{"compound": "Nb12CrMn3", "space_group": "#202", "method": "DFT-r2SCAN", "density [g/cm³]": 8.02, "energy above competing phases [meV/atom]": 23, "cohesive energy [eV/atom]": 5.64, "states at Fermi level [per eV per atom]": 0.65}
{"compound": "ordered Sn0.8Si0.2", "space_group": "#2", "method": "DFT-r2SCAN", "density [g/cm³]": 5.19, "energy above competing phases [meV/atom]": 64, "cohesive energy [eV/atom]": 3.48, "states at Fermi level [per eV per atom]": 0.02}
{"compound": "MgZrSe3", "space_group": "#12", "method": "r2SCAN+rVV10", "density [g/cm³]": 4.83, "energy above competing phases [meV/atom]": 42, "cohesive energy [eV/atom]": 4.67}
{"compound": "CuTe", "space_group": "P63/mmc", "system": "no spin", "method": "r2SCAN+rVV10", "density [g/cm³]": 6.21, "cohesive energy [eV/atom]": 3.36, "states at Fermi level [per eV per atom]": 0.461, "measured": "CuTe (Pmmn): cohesive energy 578 kJ/mol (heats of formation); CuTe (orthorhombic, Pmmn): density 7.09 g/cm³ (298 K)"}
{"compound": "Sc8Ni5Ga3", "space_group": "#221", "method": "DFT-PBEsol", "density [g/cm³]": 5.46, "energy above competing phases [meV/atom]": 39, "states at Fermi level [per eV per atom]": 0.67}
{"compound": "CaCrO3", "space_group": "Pnma", "method": "r2SCAN+U", "density [g/cm³]": 4.44, "energy above competing phases [meV/atom]": 46}
{"compound": "SnSe7", "space_group": "P-1", "method": "r2SCAN+rVV10", "density [g/cm³]": 5.11, "energy above competing phases [meV/atom]": 66, "cohesive energy [eV/atom]": 2.90}
{"compound": "Ca3Y2P4", "space_group": "C2/c", "method": "DFT-r2SCAN", "density [g/cm³]": 3.07, "cohesive energy [eV/atom]": 4.54}